Calculated properties

dissociation step O2(a) → 2 O(a) over Rh(211) with a Cp ligand density of 1.7 nm⁻², simulation cell of 1.78 nm² in the surface plane by harmonic transition-state theory on RPBE//rev-vdW-DF2 (remark: the search may have missed a lower arrangement of the layer) → log10 of the backward rate constant in site⁻¹ s⁻¹ at 300 °C and unit coverages -9.4
reaction HI* → H* + I* on Ru(0001) precovered with 1.9 (EtCp) per nm², simulation cell of 1.59 nm² in the surface plane by harmonic transition-state theory on RPBE//rev-vdW-DF2 → log10 of the backward rate constant in site⁻¹ s⁻¹ at 300 °C and unit coverages -7.4